Mg2Zn3SSe4 (R3m), Bi substituting for Mg (site 2 of 2), 1 in 8 by SevenNet-l3i5 (machine-learned potential) -> substitution energy E_sub 2.71 eV
orthorhombic Pd7CuP2 (No. 69), Fe incorporated on the Pd sublattice (12-fold site), 1/21 substitution by PBEsol (remark: doubtful: it relaxed to a cell whose proportions differ from the given one's by over 8%) -> substitution energy E_sub 0.98 eV